First-principles data

a P6_3/mmc Mg(0001)/P4_2/mnm MoO2(101) stack was studied in r2SCAN+rVV10, where its work of separation equals 1.73 J/m² and its shortest distance across equals 1.96 Å. Within r2SCAN+rVV10, a P2_1/m V2O5(001)/I4_1/amd ScVO4(100) stack is found to have a work of separation of 0.467 J/m², a shortest distance across of 2.39 Å and an interface dipole of -0.728 eV. a P6_3mc ZnO(10-10)/Pnma Zr3N4(100) stack was studied in r2SCAN+rVV10, where its work of separation equals 2.06 J/m², its shortest distance across equals 1.95 Å and its interface dipole equals 0.297 eV. R-3c AlF3(0001) on R-3 ZnPtF6(01-12) was studied in r2SCAN+rVV10, where its work of separation equals 0.882 J/m², its shortest distance across equals 1.81 Å and its interface dipole equals 1.99 eV. Within r2SCAN+rVV10, an I4/mmm Ba2ZrO4(001)/Pm-3m SrTiO3(100) stack is found to have a work of separation of 1.19 J/m², a shortest distance across of 1.84 Å and an interface dipole of -2.41 eV. Within r2SCAN+rVV10, Fm-3m BaO(100) on I4/mmm Sr4P2O(001) is found to have a work of separation of 0.641 J/m², a shortest distance across of 2.47 Å and an interface dipole of -1.62 eV. Within r2SCAN+rVV10, a P2/c InTaO4(110)/Pnma GdAlO3(100) stack is found to have a work of separation of 1.71 J/m², a shortest distance across of 2.14 Å and an interface dipole of 0.953 eV. Within r2SCAN+rVV10, a Fm-3m ScS(100)/P4/mmm TiAlN2(001) [rock salt (100)] stack is found to have a work of separation of 1.17 J/m², a shortest distance across of 2.45 Å and a contact potential of 1.06 eV. Within r2SCAN+rVV10, a Pnma TiSi(210)/Pna2_1 BeSiN2(010) stack (remark: this method failed a lab check: work of separation) is found to have a work of separation of 1.98 J/m². a P6_3/mmc BN(0001)/P2_12_12_1 GeF2(101) stack was studied in r2SCAN+rVV10, where its work of separation equals 0.220 J/m², its shortest distance across equals 3.20 Å and its interface dipole equals -0.119 eV. a F-43m ZnSe(110)/Fm-3m Na2Te(110) stack was studied in r2SCAN+rVV10, where its work of separation equals 0.430 J/m², its shortest distance across equals 2.66 Å and its interface dipole equals 1.14 eV. a P-3m1 PdTe2(0001)/P2_1/c Pd7Se2(100) stack was studied in r2SCAN+rVV10, where its work of separation equals 1.59 J/m², its shortest distance across equals 2.53 Å and its contact potential equals -0.240 eV.